crystal	symmetry	system	theory	density of electronic states g(E) within roughly 0.4 eV on either side of the Fermi level [states/eV per atom]
GeIn3Mg3Si	No. 6	periodic 1/1 multilayer	PBE	0.368
simple hexagonal Sn	-	-	revPBE	0.528